1. ZrRu (100) [Pm-3m] grown on SnO (001) [P4/nmm]: r2SCAN+rVV10 minimum distance across the interface d_min 2.51 Å, potential step due to the interface dipole -0.0808 eV
2. Ni3B (010) [Pnma] grown on B6O (10-11) [R-3m]: r2SCAN+rVV10 minimum distance across the interface d_min 1.96 Å, potential step due to the interface dipole -0.452 eV
3. PrCd (100) [Pm-3m] grown on LiF (100) [Fm-3m]: r2SCAN+rVV10 minimum distance across the interface d_min 2.75 Å, potential step due to the interface dipole 1.75 eV
4. Fm-3m KF(100) on Cmcm La3TaO7(001): r2SCAN+rVV10 minimum distance across the interface d_min 2.15 Å
5. I4/mmm TiH2(101) on F-43m BeS(110): r2SCAN+rVV10 minimum distance across the interface d_min 1.52 Å, potential step due to the interface dipole -0.220 eV
6. YGa2 (11-20) [P6/mmm] grown on MgO (100) [Fm-3m], coincidence cell 2: r2SCAN+rVV10 minimum distance across the interface d_min 2.30 Å, potential step due to the interface dipole 1.43 eV
7. Ga (111) [Cmce] grown on CaS (100) [Fm-3m]: r2SCAN+rVV10 minimum distance across the interface d_min 2.42 Å, potential step due to the interface dipole 1.66 eV
8. Fm-3m Cu(100) on R-3 CaSnF6(01-12), fit 3: r2SCAN+rVV10 minimum distance across the interface d_min 2.11 Å, potential step due to the interface dipole 0.347 eV
9. Fe (111) [Im-3m] grown on Cs2TeCl6 (111) [Fm-3m]: r2SCAN+rVV10 minimum distance across the interface d_min 2.28 Å, potential step due to the interface dipole -0.360 eV
10. CoGe2 (110) [Cmce] grown on CuI (110) [F-43m]: r2SCAN+rVV10 minimum distance across the interface d_min 2.41 Å, potential step due to the interface dipole -0.301 eV
11. La (0001) [P63/mmc] grown on BeO (11-20) [P63mc]: r2SCAN+rVV10 minimum distance across the interface d_min 2.49 Å, potential step due to the interface dipole 0.413 eV
12. Mo3B2 (201) [P4/mbm] grown on BAs (110) [F-43m]: r2SCAN+rVV10 minimum distance across the interface d_min 1.82 Å, potential step due to the interface dipole 0.147 eV